Computed values

hexagonal strontium nickelate (P6_3/mmc) was studied in TM, where its direction-averaged hole mass m_h (harmonic mean) equals 3.711 m_e. ZrSn3S7Se (Pm) was studied in GLLB-SC (remark: doubtful), where its direction-averaged hole mass m_h (harmonic mean) equals 0.546 m_e. ordered W0.5Mo0.5S1.5Se0.5 (P2/m) was studied in LDA, where its direction-averaged hole mass m_h (harmonic mean) equals 0.832 m_e. BaAl2Se2Te2 (Cccm) was studied in PBEsol, where its direction-averaged hole mass m_h (harmonic mean) equals 0.654 m_e.